Computed values

We ran harmonic transition-state theory on RPBE//rev-vdW-DF2 on the reaction Ru(CH2CHCHCH2)(PhEt)* → Ru(cyclo[C(CHCH3)CHCHCHCHCH])(CH2CHCHCH2)* + H* on Ru(0001) precovered with 0.6 PhEt per nm² (1.59 nm² cell, PhEt: ethylbenzene) (remark: the barrier may be far too high, as the path may not begin at the reactant's lowest pose; may be too fast, as any rise to the separated fragments isn't counted) and found that its base-10 logarithm of the reaction probability per incident gas molecule at 300 °C, if not blocked by the layer is -11.5.
We ran harmonic transition-state theory on RPBE//rev-vdW-DF2 on CH3OH(ads) → CH3O(ads) + H(ads) on Mo(110) at an O precoverage of 10.7 nm⁻² (lateral cell area: 1.12 nm²) (remark: the layer has a lower arrangement that the search missed; any barrier to entering the layer is left out) and found that its base-10 logarithm of the reaction probability per incident gas molecule at 300 °C, if not blocked by the layer is -7.8.